Computed values

Task: estimate the MACE-MPA-0 (machine-learned potential) result for a neutral missing platinum atom (next to 4 Pd and 8 Pt) in monoclinic Pt5PdAg2 (space group C2/m, No. 12) (32 atoms per supercell, pure elements as reference).
Answer: E_f 1.10 eV

Q: What does hybrid DFT (HSE06) give for a neutral S-on-Hg antisite in BeCdHgS3 (space group P3m1) (24-atom cell, from the pure elements) (remark: doubtful: it includes the strain energy of another functional's geometry)?
A: The E_f is 3.04 eV.